Calculated properties

SiH(CH3)3 adsorbed on Ru(0001) precovered with 5.9 CH3 per nm², 1.02 nm² cell
functional: r2SCAN+rVV10//rev-vdW-DF2
remark: the same calculation in rev-vdW-DF2 missed its lab check on clean surfaces; an adsorbed state may be short-lived
chemisorption or physisorption energy (negative if bound): -0.53 eV

CH4 adsorbed at a fluorinated α-Al2O3(0001) surface carrying 5.1 singly coordinated and 5.1 bridging F atoms per nm², intact molecule, surface coverage 0.73 nm^-2
functional: HSE06-D3//r2SCAN+rVV10
remark: not checked against measurements
E_slab+ads − E_slab − E_ads,free: -0.13 eV

atomically adsorbed chlorine on CO-covered CoSi2(111) (Si-terminated, initial CO coverage 3.6/nm²), surface cell area 1.12 nm²
functional: RPBE//rev-vdW-DF2
remark: the same calculation in rev-vdW-DF2 missed its lab check on clean surfaces
chemisorption or physisorption energy (negative if bound): -2.83 eV
change in adsorbate binding energy from the clean surface (positive = weakened, negative = strengthened): -0.08 eV

dicobalt hexacarbonyl tert-butylacetylene adsorbed on bare β-Si3N4(0001), intact molecule, surface coverage 0.67 nm^-2
functional: RPBE-D3//r2SCAN+rVV10
remark: not checked against measurements; partly dissociated, with a bond stretched by over 18%; the surface is metastable, as it has a lower form; at best metastable, as a reacted form is lower in r2SCAN+rVV10; a bond of the surface opens
E_slab+ads − E_slab − E_ads,free: -5.92 eV